Simulation summary

When tetragonal Au2Ge2Sr in I4/mmm, tetragonal is calculated with rev-vdW-DF2, the formation energy is -0.45 eV atom⁻¹.
When Ta2WVC4 in Cmmm is calculated with MACE-MPA-0 (machine-learned potential), the formation energy is -0.39 eV atom⁻¹.
We ran PET-MAD-S 1.6 (machine-learned potential) on tetragonal AgCuTi2 in P4mm, tetragonal and found that its formation energy is -0.08 eV atom⁻¹.
We ran AM05 on hexagonal yttrium fluoroselenide (YSeF) in P63/mmc, hexagonal and found that its formation energy is -2.93 eV atom⁻¹.
We ran DFT (PBEsol) on orthorhombic As5Ga3In3Sb in Pmm2, orthorhombic and found that its formation energy is -0.20 eV atom⁻¹.
When rhombohedral F3LiPb in R3m, rhombohedral is calculated with DFT (PBEsol), the formation energy is -2.58 eV atom⁻¹.
When tetragonal KNa2O4P in I-42m, tetragonal is calculated with r²SCAN+D3(BJ)-ATM (remark: doubtful: it includes the strain energy of another functional's geometry), the formation energy is -2.42 eV atom⁻¹.
When cubic F6K2MgZn in Fm-3m, cubic is calculated with DFT-LDA (remark: doubtful: it includes the strain energy of another functional's geometry), the formation energy is -3.14 eV atom⁻¹.
We ran DFT (r2SCAN) on rhombohedral BiMg2N in R-3m, rhombohedral and found that its formation energy is -0.62 eV atom⁻¹.
We ran DFT (r2SCAN) on tetragonal CdHg3Se4 in I-42m, tetragonal and found that its formation energy is -0.38 eV atom⁻¹.
When orthorhombic Mo6Ta2TiZr in Amm2, orthorhombic is calculated with hybrid DFT (HSE06) (remark: doubtful: it includes the strain energy of another functional's geometry), the formation energy is 0.00 eV atom⁻¹.
We ran PET-OMat-S (machine-learned potential) on Ca2IrCdC in P4/mmm and found that its formation energy is -0.34 eV atom⁻¹.
When GeSi9 in Imm2 is calculated with DFT (PBEsol), the formation energy is 0.00 eV atom⁻¹.
We ran PET-OMat-S (machine-learned potential) on tetragonal rubidium lead iodide (RbPbI3) in I4/mcm, tetragonal and found that its formation energy is -1.11 eV atom⁻¹.
We ran hybrid DFT (HSE06) on monoclinic CoCu8Ni in P2/m, monoclinic and found that its formation energy is -0.01 eV atom⁻¹.
When K2AlH5 in P4/mmm is calculated with DFT (r2SCAN), the formation energy is -0.32 eV atom⁻¹.
When tetragonal AgInMg2O4 in I-42m, tetragonal is calculated with SCAN+rVV10, the formation energy is -1.99 eV atom⁻¹.
When orthorhombic IrTaZn in Imm2, orthorhombic is calculated with optB86b-vdW (remark: doubtful: it includes the strain energy of another functional's geometry), the formation energy is -0.33 eV atom⁻¹.
When tetragonal Ga2SiTe in I-42d, tetragonal is calculated with DFT (PBEsol), the formation energy is -0.12 eV atom⁻¹.
When monoclinic Ag2Al2CuPt in C2, monoclinic is calculated with AM05, the formation energy is -0.30 eV atom⁻¹.
We ran mBEEF on trigonal Be2KLiSb2 in P-3m1, trigonal and found that its formation energy is -0.30 eV atom⁻¹.
We ran DFT (r2SCAN) on cubic molybdenum triselenide (MoSe3) in Im-3, cubic and found that its formation energy is -0.32 eV atom⁻¹.
We ran DFT (r2SCAN) on monoclinic La6P2SSe3 in C2, monoclinic and found that its formation energy is -2.20 eV atom⁻¹.
We ran hybrid DFT (HSE06) on tetragonal Hf2O8TaY in I-4m2, tetragonal (remark: doubtful: it includes the strain energy of another functional's geometry) and found that its formation energy is -3.19 eV atom⁻¹.